First-principles data

Calculations on the Nb-Mo-Al compound Nb2MoAl (#123) with MS1 yield an average DOS within approximately ±0.4 eV of the Fermi level of 0.692 states/eV per atom and an energy relative to the Fm-3m ordering of -69.55 meV/atom.

Calculations on silver cobalt tin antimonide (Ag7Co2Sn2Sb) (#164) (at 12 GPa) with MS2 yield an average DOS within approximately ±0.4 eV of the Fermi level of 0.314 states/eV per atom, a degree of spin polarisation around E_F of -30.90 % and a highest spin magnetic moment among all atomic sites of 1.696 μB.

Calculations on USbBi (P4/nmm) (+3.6% biaxial strain in the (001) plane) with HSE06 yield an average DOS within approximately ±0.4 eV of the Fermi level of 0.400 states/eV per atom and a highest spin magnetic moment among all atomic sites of 2.123 μB.

Calculations on MnGe2 (P4/mmm) (spins alternating (001) planes) with PBEsol yield an average DOS within approximately ±0.4 eV of the Fermi level of 0.637 states/eV per atom, a highest spin magnetic moment among all atomic sites of 0.699 μB and a total energy relative to the ferromagnetically initialized calculation of -1.36 meV per Mn atom.

Calculations on FeCo9Pt2 (P3m1) (+3% biaxial strain in the (11-20) plane, other dimensions held) with r²SCAN yield an average DOS within approximately ±0.4 eV of the Fermi level of 0.797 states/eV per atom, a degree of spin polarisation around E_F of -66.02 % and a highest spin magnetic moment among all atomic sites of 3.126 μB.

With LDA, we obtain for SrPdFeAs2 (F222) (+2.4% uniaxial strain along [001], other dimensions held) an average DOS within approximately ±0.4 eV of the Fermi level of 0.623 states/eV per atom and a highest spin magnetic moment among all atomic sites of 2.106 μB.

With PBEsol, we obtain for InGaNAs (#6) an average DOS within approximately ±0.4 eV of the Fermi level of 0.152 states/eV per atom.

Calculations on Fe6Al2GaB6 (C2/m) with r²SCAN yield an average DOS within approximately ±0.4 eV of the Fermi level of 0.220 states/eV per atom, a degree of spin polarisation around E_F of 11.29 % and a highest spin magnetic moment among all atomic sites of 1.595 μB.